r²SCAN+rVV10 gives Br2 Cs5 O1 (C2, monoclinic) a volume per atom of 53.3 Å^3/atom. r²SCAN gives Ga2 Ir2 Mg1 Y1 (P-3m1, trigonal) (remark: metallic, and in good metals electrons carry most of the heat) a Wiedemann–Franz estimate of κ_e at T = 300 K of 34 W m-1 K-1, a B/G of 1.98, a longitudinal wave velocity of 4.49 km s⁻¹, a v_t of 2.47 km s⁻¹, a mean sound velocity v_m of 2.75 km s⁻¹, a Debye temperature of 315 K and a minimum lattice thermal conductivity of 0.78 W m-1 K-1. r²SCAN+U gives Bi3MnO7 (Pm) an occupation n_6s per Bi atom of 1.7, an occupied Bi 6s band center relative to the valence band maximum of -8.41 eV, an occupation n_6p per Bi atom of 1.3, an occupied Bi 6p band center relative to the valence band maximum of -4.09 eV, an occupation n_3d per Mn atom of 4.8 and an occupied Mn 3d band center relative to the valence band maximum of -4.15 eV. r²SCAN predicts that Nb2 P1 Rb1 S10 (Pc, monoclinic) has a band gap pressure coefficient of -84.0 meV/GPa, a computed bandgap volume deformation potential α_V of 0.97 eV, a computed direct-gap volume deformation potential a_V of 0.91 eV and a modulus of hydrostatic compression of 11.6 GPa. r²SCAN+rVV10 shifted to the HSE06 gap predicts that Ge2 Pt1 Se2 Te2 (C2/m, monoclinic) has a n(589 nm) at 52° from the a axis of 4.48, a refractive index at 26° from [001] at a wavelength of 589 nm of 4.80 and a real part of the refractive index for E ∥ b at 589 nm of 5.28. r²SCAN+rVV10 predicts that Cr1 H8 N2 O4 (C2/m, monoclinic) has an n-type DOS effective mass of 3.2 m₀, a CB effective density of states at 300 K of 1.5e+20 per cm³, an energy separation to the next conduction band of 0.10 eV, an effective mass of a hole (m*_h) of 6.0 m₀, a density of states effective mass of holes of 4.9 m₀ and a valence-band effective DOS at 300 K of 2.8e+20 per cm³. r²SCAN predicts that Al1 H3 O3 (P2_12_12_1, orthorhombic) has an electron effective mass m* of 0.44 m₀. r²SCAN+rVV10 predicts that Lu2PbAt2 (P-3m1) has a NN Lu–Pb separation of 2.99 angstrom and a NN Lu–At separation of 3.22 angstrom. r²SCAN gives Sm2CdGe2 (P4/mbm) a plasma frequency ω_p of 2.79 eV, an rms band velocity at the Fermi level of 4.68 ×10⁵ m/s, an interconnect figure of merit ρλ of 31.5 ×10⁻¹⁶ Ω m², a plasma frequency along the direction where it is lowest of 2.49 eV, a highest plasma frequency ω_p in any direction of 3.31 eV and a product of bulk resistivity and mean free path (ρ_0λ) along the optimal axis of 20.9 ×10⁻¹⁶ Ω m². r²SCAN predicts that Ru1 Sc1 Si1 (Pnma, orthorhombic) has a CIELAB lightness L* of 76, a CIELAB red-green coordinate a* of -1, a CIELAB b* (+ yellow, − blue) of 2 and a chroma C* of 2. r²SCAN predicts that In1 Pt3 (I4/mmm, tetragonal) has a maximum ρλ over the transport axes of 30.8 ×10⁻¹⁶ Ω m². r²SCAN gives SrNb2F11 (Ibam) a NN Nb–F separation of 1.94 angstrom and a NN Sr–F separation of 2.47 angstrom. r²SCAN gives Al2 Au2 Sn1 (P6_3/mmc, hexagonal) an unscreened Drude ħω_p of 6.11 eV, a minimum unscreened plasma energy over polarizations of 3.89 eV, a plasmonic quality factor −ε_1/ε_2 at 633 nm of 0.17, a percentage of solar radiation absorbed by an opaque slab of 31 %, a visible light transmittance of a 10 nm film of 14 % and a ⟨ε_2^inter⟩ (800–2500 nm) of 34. r²SCAN+rVV10 shifted to the HSE06 gap predicts that Ba2 Br1 F2 I1 (P4mm, tetragonal) has a RI at 589 nm (polarization ⊥ c) of 1.87 and a refractive index for 589 nm light polarised parallel to the c-axis of 1.85. r²SCAN predicts that Ir1 Nb1 O6 Sr2 (C2/m, monoclinic) has an electron effective mass m* of 0.53 m₀. HSE06 predicts that PbN2I2 (C2/m) has a computed direct band gap of 3.59 eV, a computed SOC-corrected band gap of 2.45 eV and a computed direct band gap with SOC of 2.64 eV. r²SCAN gives Rb2U3HfO12 (R-3m) a volume per atom of 18.5 Å^3/atom. r²SCAN+rVV10 gives Ba1 Bi1 Br6 In1 (P-31c, trigonal) an occupation n_5p per Ba atom of 6.0, an occupied Ba 5p band center relative to the valence band maximum of -12.54 eV, an occupation n_6s per Bi atom of 2.0, an occupied Bi 6s band center relative to the valence band maximum of -10.35 eV, an occupation n_6p per Bi atom of 2.0 and an occupation n_5s per In atom of 1.9. r²SCAN + spin-orbit coupling gives SrZrV2O8 (P-3m1) a spin-orbit-induced spin splitting in the valence band of 0.00 meV, a linear spin-splitting coefficient for holes of 0.00 eV Å, a SOC-induced conduction-band spin splitting of 0.00 meV and a conduction-band spin-splitting constant α of 0.00 eV Å. r²SCAN+U+rVV10 predicts that CoPdBr4 (C2/c) has a hole effective mass m_h* at 9° from the (001) normal of 1.7 m₀, a hole effective mass at 9° from the a axis of 8.3 m₀ and a b-axis hole mass m_h,b of 14 m₀. r²SCAN gives MnNi4Pt (F-43m) a real part ε_1 of the complex permittivity for 633 nm light of -4.8 and an imaginary permittivity ε″ at 633 nm of 27. r²SCAN gives Ag1 Al3 Ga6 (Cmc2_1, orthorhombic) a plasma frequency ω_p of 4.12 eV, an rms band velocity at the Fermi level of 6.32 ×10⁵ m/s, an interconnect figure of merit ρλ of 20.5 ×10⁻¹⁶ Ω m², a plasma frequency along the direction where it is lowest of 3.25 eV, a highest plasma frequency ω_p in any direction of 4.93 eV and a product of bulk resistivity and mean free path (ρ_0λ) along the optimal axis of 15.3 ×10⁻¹⁶ Ω m². r²SCAN+U predicts that Ba1 Cr1 O6 W1 (C2, monoclinic) has a net magnetization of 0.18 T. r²SCAN gives Al1 Mg4 Pt5 (P4/mmm, tetragonal) an interband imaginary permittivity ε″ at 3 eV of 11 and an interband imaginary permittivity ε″ at 5 eV of 4.9. r²SCAN shifted to the HSE06 gap gives Ag1 Li1 Te1 (F-43m, cubic) a long-wavelength index of refraction of 2.96, an ε_∞ of 8.78, a RI at 589 nm of 3.35, a direct absorption onset at α = 1 μm⁻¹ of 1.15 eV, a computed offset of the absorption onset above the band gap of 0.04 eV and a direct absorption onset at α = 10 μm⁻¹ of 2.29 eV. r²SCAN predicts that Dy2Pd2In (P4/mbm) has an unscreened Drude ħω_p of 3.82 eV, a minimum unscreened plasma energy over polarizations of 3.48 eV, a lowest plasmon frequency of 12.80 eV, a plasmonic quality factor −ε_1/ε_2 at 633 nm of 0.15, a percentage of solar radiation absorbed by an opaque slab of 40 % and a visible light transmittance of a 10 nm film of 32 %. r²SCAN+rVV10 gives As2 Bi1 Eu1 Na3 Sr2 (Amm2, orthorhombic) a net magnetization of 0.32 T. r²SCAN+rVV10 gives Bi2 Sn2 Te5 (P-3m1, trigonal) an electric field gradient (EFG) V_zz at bismuth nuclei of 0.56 ×10²¹ V/m², a bismuth electric field gradient (EFG) asymmetry parameter of 0.00, a Bi quadrupolar coupling constant C_Q (absolute value) of 5.73 MHz, a highest nuclear quadrupole resonance frequency of bismuth of 0.955 MHz, an electric field gradient (EFG) V_zz at tin nuclei of 0.32 ×10²¹ V/m² and a tin electric field gradient (EFG) asymmetry parameter of 0.00. r²SCAN predicts that O7 Pt2 Zn2 (Fd-3m, cubic) has an electronic density of states N(E_F) with SO coupling of 0.63 per eV per atom and a cohesive energy per atom with spin-orbit coupling (SOC) of 3.86 eV per atom. r²SCAN gives GdAgGe (P-62m) an occupation n_4s per Ge atom of 1.4, a band center ε_4s − E_F of occupied Ge states of -8.64 eV, an occupation n_4p per Ge atom of 3.3 and a band center ε_4p − E_F of occupied Ge states of -2.36 eV. r²SCAN gives Cu1 O8 W2 Y1 (P2/c, monoclinic) a b-axis electron effective mass of 2.4 m₀, an effective mass of electrons at an angle of 3° to [10−1] of 2.8 m₀ and an electron effective mass at 23° from the normal to the bc plane of 8.3 m₀. r²SCAN+rVV10 predicts that Br1 Eu1 I1 (Pnma, orthorhombic) has an occupied Br 4p band center relative to the valence band maximum of -4.53 eV.